When C₁₂H₁₂N₂Te₂ (P1̄, No. 2) (external pressure of 1 GPa) is calculated with LDA, the calculated E_g^dir is 1.103 eV.

We ran evGW0@PBEsol on Ge1 N8 Si2 Sn3 (Cm, No. 8) (external pressure of 5 GPa) and found that its calculated E_g^dir is 2.289 eV.

We ran PBEsol on LiNbO3-type MgTiO₃ and found that its calculated E_g^dir is 3.652 eV. When MgTiO3 (geikielite, R-3) is measured, the band gap is 3.7 eV.

When 4H-ZnS (P63mc) (+2% uniaxial strain along [0001], other dimensions held) is calculated with HSE06@PBE, the calculated E_g^dir is 3.273 eV. When unstrained ZnS (4H, P63mc) is measured, the band gap is 3.85 eV.

We ran SCAN on Al1 In2 N4 Y1 (C2/m, No. 12) and found that its calculated E_g^dir is 1.759 eV.

We ran MS0 on Ag1 Bi1 Cs1 Rb1 (Ama2, No. 40) and found that its calculated E_g^dir is 1.049 eV.

We ran r2SCAN0 on rock-salt BaS (Fm-3m) (+2.4% biaxial strain in the (111) plane, other dimensions held) and found that its calculated E_g^dir is 4.180 eV. In the lab, unstrained BaS (NaCl structure, Fm-3m) shows a smallest direct gap of 3.94 eV (2 K, at X).

We ran HSE06 on Ge2 Se1 Sn1 Te2 (Immm, No. 71) and found that its calculated E_g^dir is 0.288 eV.

When C₁₀H₄Br₂N₄S₄ (P2₁/c, No. 14) is calculated with HISS, the calculated E_g^dir is 1.907 eV and the hole effective mass m_h* harmonically averaged over directions is 1.105 m0.

When NaNCO (Cmcm) (on the lattice of AgNCO) is calculated with DD-r2SCANH+SOC, the calculated E_g^dir is 9.067 eV.

We ran DD-r2SCANH on H1 In1 O3 Se1 (P1̄, No. 2) and found that its calculated E_g^dir is 4.487 eV and its median optical transition energy E_med is 9.624 eV.

When Al1 Cu2 In1 O4 (P2/m, No. 10) is calculated with HSE06, the calculated E_g^dir is 2.666 eV.